Computed values

reaction ZrBr* + H* → Zr* + HBr* on Si-terminated ZrSi2(021) (axes c < a < b); rev-vdW-DF2 (remark: this method missed its lab check; the path's real top is probably higher; probably too high; only an estimate, as no saddle converged; the top lies below the separated reactants or products); activation barrier from reactants adsorbed at infinite separation 2.53 eV
Ga–N bond cleavage in Ga(NH2)2(NH3)-NHGa(NH2)2(NH3) (a cluster model of GaN) by HF in aqueous solution, +3 explicit H₂O, c(etchant) = 1 mol/L, metal first coordinates the entering group, alternative to the most favorable path found; PBE0-D3(BJ)/SMD//B3LYP-D4 (remark: this method missed its lab check; the metal has fewer neighbors than in many solids, so may react far more easily than its film; the metal may hold too few waters; ωB97M-V's barriers on metals are below measured ones; forms with a further bridge, which can be much lower, were left out); Gibbs free energy barrier at 25 °C (largest rise from the reactants or any preceding minimum) 65.9 kJ mol⁻¹
bare (110)-oriented RuAl surface, ordered monolayer of the amine C18H39N (R-NH2 → RNH2*, R = octadecyl), areal density 3.19 nm⁻², 2-molecule supercell; optB88-vdW on rev-vdW-DF2 geometries (remark: not checked against measurements; r2SCAN+rVV10's magnetism here may be an artefact); per-molecule reaction energy ΔE_r (from the uncoated surface and gaseous reactant, ΔE_r < 0 favorable) -3.20 eV
bare Rh(111), ordered monolayer of the alkyne C12H5F17 (R-C≡CH → RCC* + ½ H2, R = 1H,1H,2H,2H-perfluorodecyl), 2.68 molecules per nm², 1 per cell; optB88-vdW on rev-vdW-DF2 geometries (remark: not checked against measurements; noisy by about 0.05 eV); surface work function prior to functionalisation 5.46 eV